DFT results

[DFT-PBEsol] Ga2Sb4P5As [P3m1], in the unit cell of Ga2Al4P5As: mean density of states in a window of roughly ±0.4 eV centred on EF = 0.401 states/eV per atom
[DFT-PBEsol] AgCrTeF2 [P4/mmm], ++− spin pattern: mean density of states in a window of roughly ±0.4 eV centred on EF = 0.315 states/eV per atom, degree of spin polarisation around EF = 15.54 %, largest atomic spin magnetic moment = 3.194 μB
[vdW-DF-cx] Ge7Si4C3 [R3m], under biaxial strain of +0.8% in the (0001) plane: mean density of states in a window of roughly ±0.4 eV centred on EF = 0.084 states/eV per atom
[MS1] GaSb [Pa-3], under biaxial strain of -0.8% in the (111) plane: mean density of states in a window of roughly ±0.4 eV centred on EF = 0.178 states/eV per atom
[r2SCAN-L] CrCoPt6 [P4mm]: mean density of states in a window of roughly ±0.4 eV centred on EF = 1.101 states/eV per atom, largest atomic spin magnetic moment = 2.904 μB
[BEEF-vdW] Pd8SbP2 [C2/m]: mean density of states in a window of roughly ±0.4 eV centred on EF = 0.395 states/eV per atom
[DFT (r2SCAN)] VNi3 [R-3m], in the unit cell of NbNi3 (remark: doubtful: the average over energy may be far from the value at the Fermi level itself, and can even change the other way): mean density of states in a window of roughly ±0.4 eV centred on EF = 1.155 states/eV per atom
[N12] EuCd2 [Imma]: mean density of states in a window of roughly ±0.4 eV centred on EF = 1.580 states/eV per atom, degree of spin polarisation around EF = 64.71 %, largest atomic spin magnetic moment = 6.648 μB
[DFT-PBEsol] Zr5CdPb3 [P63/mcm], under biaxial strain of +1% in the (0001) plane: mean density of states in a window of roughly ±0.4 eV centred on EF = 0.763 states/eV per atom, strain-induced change in total energy = 2.971 meV atom⁻¹, mean biaxial stress (tension positive) = 2.457 GPa
[HSE12s+SOC] Ta2NbW5 [Fmm2]: mean density of states in a window of roughly ±0.4 eV centred on EF = 0.461 states/eV per atom
[BEEF-vdW] CeIr3 [R-3m], +1.6% [11-20] uniaxial strain: mean density of states in a window of roughly ±0.4 eV centred on EF = 1.940 states/eV per atom, strain-induced change in total energy = 2.323 meV atom⁻¹, σ_uniaxial (tensile > 0) = 2.309 GPa
[DFT (r2SCAN)] SrCu4Sn2 [I4/mcm], under biaxial strain of -1.2% in the (001) plane: mean density of states in a window of roughly ±0.4 eV centred on EF = 0.266 states/eV per atom, strain-induced change in total energy = 1.975 meV atom⁻¹, mean biaxial stress (tension positive) = -1.574 GPa
[hybrid DFT (HSE06)] SnSi4C [P3m1], -3% biaxial strain in the (0001) plane: mean density of states in a window of roughly ±0.4 eV centred on EF = 0.197 states/eV per atom
[DFT-PBEsol] Ni5Al3 [P3m1], nonmagnetic calculation: mean density of states in a window of roughly ±0.4 eV centred on EF = 1.254 states/eV per atom, energy with respect to the ferromagnetically initialized state = 13.80 meV per Ni atom
[DFT (r2SCAN)] SrCoGaO6 [P-31m] (remark: doubtful: two programs disagree under PBEsol): mean density of states in a window of roughly ±0.4 eV centred on EF = 0.629 states/eV per atom, degree of spin polarisation around EF = -33.90 %, largest atomic spin magnetic moment = 1.111 μB, energy relative to the ordered P312 structure = 64.61 meV atom⁻¹
[DFT (r2SCAN)] V2Ta3Si4 [P21/c]: mean density of states in a window of roughly ±0.4 eV centred on EF = 0.596 states/eV per atom